We ran r2SCAN on an As vacancy near the interface of Al2O3 on Ga-terminated GaAs(001) (1.7 Å into the GaAs from interface 1, the upper cation-terminated (001) face of GaAs against Al2O3) (remark: one site in one model; a metastable level in HSE06; the defect moves or rebonds away from this site; includes a wider rearrangement of the stack; the same calculation in HSE06 missed its lab check) and found that its transition level above valence band of GaAs (0/-1) is 0.66 eV.